crystal & space group & system & theory & remark & isotropic ¹⁷O hyperfine coupling a [MHz] & axial ¹⁷O hyperfine coupling b (A∥ = a + 2b) [MHz] \\
\hline
monoclinic HfO2 & P21/c & Si on Hf's site next to Ti on Hf's site, charge -1, spin 1/2, about C1 symmetry, nucleus: O with 1 Ti at 2.01 Å and 2 Hf at 2.06 to 2.10 Å, 2.01 Å from the atom with the most spin & r²SCAN on HSE06 geometries & in a test radical the isotropic part was over 25% off the all-electron value & 2.85 & -2.20 \\